We ran HSE06 on a (001)-oriented surface of VPd<sub>2</sub>NiGe<sub>2</sub> (space group P-4m2, no. 115) (6.6 Å thick layer) and found that its density of states N(E) averaged over approximately E<sub>F</sub> ± 0.2 eV is 0.252 states/eV per atom, its spin polarisation near the Fermi level is -32.68 % and its max. atomic spin moment m<sub>s</sub> is 1.975 μ_B. When Ta<sub>2</sub>Rh<sub>2</sub>In (space group I4/mmm, no. 139) is calculated with TM, the density of states N(E) averaged over approximately E<sub>F</sub> ± 0.2 eV is 0.714 states/eV per atom.